Simulation summary

[optB88-vdW] AlAs4Ga4InP2 [C222, orthorhombic]: enthalpy of mixing ΔH_mix from the I-4m2 end members InGa2PAs2 and AlGa2PAs2 = 0.721 meV per atom